First-principles data

1. titanium disilicide (Cmcm), vacancy–carbon defect pair (V_{Si}–C_{i}), vacancy on the 4c Si site whose nearest neighbor is Si at 2.51 Å, in a hole beside the vacant site: r2SCAN relaxation volume (216-site supercell) 4.0 Å³, distance from the defect atom to the nearest Si atom 1.82 Å, distance from the C defect atom to the center of the vacant site 2.10 Å, Bader charge of the C defect atom -2.41 e